Calculations on Ag-doped polar orthorhombic HfO₂ (Pca2₁) with Ag on 6.25% of cation sites and charge-compensating vacancies on 4.69% of O sites (stress-free, one quasi-random Hf30Ag2O61 cell, uniform polarization reversal through the tetragonal structure) with r²SCAN+rVV10 (remark: the tetragonal structure is no minimum here, so the path may pass by others) yield a volume per cation site at the transition state of 33.25 Å3 and a calculated band gap Eg (at the transition state) of 3.19 eV.
Calculations on polar orthorhombic (Pca21) HfO₂ with S on 6.25% of the anion sites (stress-free, Hf32O60S4 cell, uniform polarization reversal with oxygen crossing the cation planes, through Pbcm) with r²SCAN+rVV10 yield a volume per cation site at the transition state of 33.75 Å3 and a calculated band gap Eg (at the transition state) of 3.14 eV.
Calculations on antipolar orthorhombic (Pbca) HfO2 with Tb on 12.5% of the cation sites and compensating vacancies on 3.12% of the O sites (stress-free, one quasi-random Hf28Tb4O62 cell) with r²SCAN+rVV10 yield a cell volume normalised by the number of cation sites of 33.87 Å3.
With r²SCAN+rVV10, we obtain for wurtzite AlN with Ga on 16.7% of the cation sites and Y on 16.7% of the cation sites (stress-free, one quasi-random Al32Ga8Y8N48 cell, uniform polarization reversal through the layered hexagonal structure) a volume per cation site at the transition state of 22.27 Å3, a c/a ratio at the saddle point of 1.300 and a calculated band gap Eg (at the transition state) of 2.53 eV.
With r²SCAN+rVV10, we obtain for Pca2₁ Hf₀.₅Zr₀.₅O₂ with 12.5% Gd on cation sites and 6.25% F on anion sites (stress-free, one quasi-random Hf14Zr14Gd4O60F4 cell, uniform polarization reversal with oxygen crossing the cation planes, through Pbcm) (remark: 4f levels left out) a volume per cation site at the transition state of 33.88 Å3 and a calculated band gap Eg (at the transition state) of 4.49 eV.
Calculations on tetragonal P42/nmc Hf₀.₅Zr₀.₅O₂ with Pr substituting 18.8% of the cation sites and charge-compensating vacancies on 4.69% of the O sites (stress-free, one quasi-random Hf13Zr13Pr6O61 cell) with r²SCAN+rVV10 (remark: the tetragonal cell is distorted, and is tetragonal only on average; nearer to cubic than to tetragonal) yield a cell volume normalised by the number of cation sites of 34.79 Å3.
With r²SCAN+rVV10, we obtain for polar orthorhombic (Pca21) HfO2 with N on 3.12% of the anion sites and H on 3.12% of the anion sites (stress-free, Hf32O60N2H2 cell) a cell volume normalised by the number of cation sites of 33.16 Å3 and an average polar distortion amplitude per anion, measured from the fluorite positions of 0.279 Å.
Calculations on Ca-doped polar orthorhombic Hf₀.₅Zr₀.₅O₂ (Pca2₁) with Ca on 6.25% of cation sites and charge-compensating vacancies on 3.12% of O sites ((001) film at +2% biaxial strain, one quasi-random Hf15Zr15Ca2O62 cell, uniform polarization reversal with oxygen crossing the cation planes, through Pbcm) with r²SCAN+rVV10 yield a volume per cation site at the transition state of 33.86 Å3 and a calculated band gap Eg (at the transition state) of 3.72 eV.